| Compound | Case | Method | Remark | Energy of adsorption before reaction, with negative values for bound states [eV] | Energy change on going from the separated reactants to the separated products [eV] | E_rxn at the most stable site found (separated products vs. separated reactants) [eV] | pre-desorption reaction energy, from separated reactants to adsorbed products [eV] | Product desorption energy [eV] |
|---|---|---|---|---|---|---|---|---|
| α-cristobalite SiO2(101) with 4.9 single silanols per nm² | reaction O-Mn(C5H5)* + HCOOH → O-Mn(O2CH)* + CpH (co-reactant's ligand exchange; following O-H* + MnCp2 → O-Mn(C5H5)* + CpH; the grafted Mn is bonded to one O and one OH of the surface), 1.63 nm² cell | HSE06-D3(BJ)//r²SCAN+rVV10 | not checked against measurements; the reference surface isn't in its lowest form; the reference surface relaxed to a lower form; the surface rearranged as it relaxed | -0.97 | -0.45 | -0.57 | -1.10 | 0.65 |